transition-state theory on optB88-vdW//r2SCAN+rVV10 predicts that the reaction Hf(NMe2)4 → Hf(NMe2)3* + NMe2* (Hf(NMe2)4 = tetrakis(dimethylamido)hafnium) at a full inhibitor layer of butyltrihydroxysilane (bound by Si(nBu)(OH)3 → SiC4H11O3* + ½ H2; 5.4 per nm²) on bare W(110) (1.48 nm² cell, gas at 10 Pa) (remark: not checked against measurements; a surface atom is drawn up, over an unknown barrier; from a constrained structure, not a true saddle; its electronic state is in doubt; the final products' energy is unknown; with estimated vibrations) has a log10 of the net rate per site in s⁻¹ at 150 °C, ignoring competing reactions of -151.0, a log10 of the net rate per site in s⁻¹ at 250 °C, ignoring competing reactions of -123.5 and a log10 of the net rate per site in s⁻¹ at 350 °C, ignoring competing reactions of -104.8.

transition-state theory on rev-vdW-DF2//r2SCAN+rVV10 gives MoO2Cl2 adsorbed on a full inhibitor layer of butylphosphonic acid (bound by BuPO3H2 → PC4H10O3* + H*; 2.8 per nm²) on wurtzite CoO(0001) with 5.7 bridging OH per nm² (a model of native cobalt oxide) (supercell area of 1.40 nm²) (remark: not checked against measurements; this method nearly closes the oxide's gap; with estimated vibrations) an Arrhenius activation energy of molecular desorption at 400 °C of 0.91 eV, a log10(k_des/s⁻¹) for molecular desorption at 250 °C of 10.2 and a log10(k_des/s⁻¹) for molecular desorption at 400 °C of 12.2.

ωB97M-V//r2SCAN+rVV10 gives the reaction Ru(tmm)(CO)3 → RuC7H6O3* (in which its C bonds to the surface's O; Ru(tmm)(CO)3 = tricarbonyl(trimethylenemethane)ruthenium) on bare amorphous HfO2 (1.19 nm² cell) (remark: r2SCAN+rVV10 missed its lab check on barriers; one patch of a glass that a learned potential made) a transition-state energy referenced to the reactants at infinite separation of -0.78 eV.

optB88-vdW//r2SCAN+rVV10 predicts that MoO2Cl2 adsorbed on a full inhibitor layer of iodoethane (bound by EtI → C2H5* + I*; 2.6 per nm²) on bare Mo(110) slab (supercell area of 1.54 nm²) (remark: not checked against measurements; the inhibitors move aside, over an unknown barrier) has a molecular ΔE_ads (negative for binding) of -2.54 eV.

transition-state theory on rev-vdW-DF2//r2SCAN+rVV10 predicts that the reaction N-H* + Si(NCO)4 → N-Si(NCO)3* + HNCO on amorphous Si3N4 with 4.3 NH2 and 4.3 NH per nm² (1.16 nm² cell, gas at 10 Pa) (remark: not checked against measurements; its edge-sharing tetrahedra may be unusually reactive; one patch of a glass that a learned potential made; the slab has a lower form) has a kB T² d ln k_des/dT for the gaseous product at 250 °C of 0.40 eV and a log10 k in s⁻¹ for the product desorption step at 250 °C of 12.5.

r2SCAN+rVV10 gives the reaction RuO4 → RuO4* (with its Ru=O added across a bond of the surface's Si, which opens) on OCH3-functionalized α-cristobalite SiO2(101) (4.9 groups nm⁻²) (supercell area of 1.63 nm²) (remark: not checked against measurements; the product is barely a minimum) an E(adsorbed products) − E(separated reactants) of 1.36 eV.

transition-state theory on r2SCAN+rVV10 predicts that the reaction C4H7O2* → C4H7O* + O* at a full inhibitor layer of butanoic acid (bound by nPrCOOH → C4H7O2* + ½ H2; 6.1 per nm²) on bare Cu(111) slab (supercell area of 1.48 nm²) (remark: this method missed its lab check on layers' densities and losses; with estimated vibrations) has a log10(A/s⁻¹) for the forward reaction at 250 °C of 13.2 and a common logarithm of the forward-reaction rate coefficient in s⁻¹ at 250 °C of -7.7.

transition-state theory on rev-vdW-DF2//r2SCAN+rVV10 gives the reaction Ru(chd)(CO)2* + H2 → RuH(CO)2(chd·H)* (and then RuC8H10O2 leaves to the gas) on amorphous Al2O3 at an OH density of 7.2 per nm² with adsorbed Ru(chd)(CO)2*, formed by loss of CO from Ru(chd)(CO)3 (in-plane cell area 1.11 nm², pressure of the gas 10 Pa) (remark: not checked against measurements; one patch of a glass that a learned potential made; the saddle covers only part of the step; the saddle may be that of another motion; the slab has a lower form; with estimated vibrations) a log10(k/s⁻¹) from the adsorbed state at 250 °C of 5.0.